Computed values

compound, symmetry, case, method, calculated Eg^dir [eV]
BaO₆PbSn₂, #25, -, HSE06, 3.418
K₃O₈Ta, #121, "biaxial ε∥ = -1.6%, (001) plane", PBEsol, 3.289
S₂Ti, -, "nanosheet, cell parameters taken from ZrS₂", HSE06, 1.537
K2Hg3Ge2S8, C2, +1.5% uniaxial strain along [100], HSE06@PBE, 3.034